DFT results

[revPBE] Au2SnBi (space group P-6m2): D(E) averaged from about 0.2 eV below to about 0.2 eV above E_F = 0.419 states/eV per atom